| Formula | Case | Theory | Remark | Bader charge of the reacting Rh atom at the transition state [e] | Bader charge of the reacting Ru atom at the transition state [e] | Bader charge of the reacting O atom at the transition state [e] |
|---|---|---|---|---|---|---|
| bare Rh(111) | reaction RuO4 → RuO3* + O* (dissociative adsorption), 0.99 nm² cell | r2SCAN+rVV10 | r2SCAN+rVV10's magnetism here may be an artefact | 0.14 | 1.84 | -0.86 |